DFT results

compound  symmetry  theory  remark  photon energy at which the absorption coefficient reaches 1 μm⁻¹ [eV]
orthorhombic tantalum platinum sulfide Ta₂Pt₃S₈  Pbam  an independent-particle absorption spectrum (r2SCAN, shifted to HSE06's gap)  by direct transitions alone, 0.22 eV above the indirect gap  1.48